formula & space group & case & method & energy separation between the dopant's acceptor level and the closer band edge [eV] \\
\hline
α-Bi2O2(SeO3) & Aem2 & Pb on Bi's site & derived from HSE06, and from the study of a defect (r²SCAN+rVV10, against HSE06's band edges) & 1.14 \\
yttrium aluminum nitride (Y₂Al₂₅N₂₇) & Imm2 & substitutional beryllium impurity at the aluminum site (Be_Al) & derived from HSE06, and from the study of a defect (r²SCAN, against HSE06's band edges) & 1.26 \\
CsAlTe2 & I-42d & Be on Al's site & derived from HSE06, and from the study of a defect (r²SCAN+rVV10, against HSE06's band edges, with one trapped carrier's self-interaction removed) & 0.65 \\
Cs₂Sb₂TeS₃ & P-1 & substitutional tin impurity at the antimony site (Sn_Sb) & derived from HSE06, and from the study of a defect (r²SCAN+rVV10, against HSE06's band edges, with one trapped carrier's self-interaction removed) & 0.96 \\
KTlAl₂As₄S₁₀ & P1 & substitutional germanium impurity at the arsenic site (Ge_As) & derived from HSE06, and from the study of a defect (r²SCAN, against HSE06's band edges, with one trapped carrier's self-interaction removed) & 1.27 \\
potassium sodium zinc oxide (K₃NaZn₁₂O₁₄) & Pm & substitutional lithium impurity at the zinc site (Li_Zn) & derived from HSE06, and from the study of a defect (r²SCAN+rVV10, against HSE06's band edges, with one trapped carrier's self-interaction removed) & 1.16 \\
magnesium palladium hafnium bromide (Mg₆Pd₅HfBr₃₆) & P321 & substitutional lithium impurity at the magnesium site (Li_Mg) & derived from HSE06, and from the study of a defect (r²SCAN+rVV10, against HSE06's band edges, with one trapped carrier's self-interaction removed) & 0.90 \\
La₆TeO₁₂ & R-3 & substitutional calcium impurity at the lanthanum site (Ca_La) & derived from HSE06, and from the study of a defect (r²SCAN, against HSE06's band edges, with one trapped carrier's self-interaction removed) & 1.09 \\
NaB₃CN₂ & Cmcm & substitutional beryllium impurity at the boron site (Be_B) & derived from HSE06, and from the study of a defect (r²SCAN, against HSE06's band edges, with one trapped carrier's self-interaction removed) & 0.43 \\
strontium aluminum phosphide (Sr₃Al₂P₄) & C2/c & substitutional sodium impurity at the strontium site (Na_Sr) & derived from HSE06, and from the study of a defect (r²SCAN, against HSE06's band edges) & 0.16 \\
Sb₂SiO₅ & Cmc2₁ & substitutional tin impurity at the antimony site (Sn_Sb) & derived from HSE06, and from the study of a defect (r²SCAN, against HSE06's band edges) & 1.76 \\
lanthanum iridium sulfide (LaIrS₃) & Pnma & substitutional calcium impurity at the lanthanum site (Ca_La) & derived from HSE06 and from a hydrogen-like model (on r²SCAN's band mass) & 0.05 \\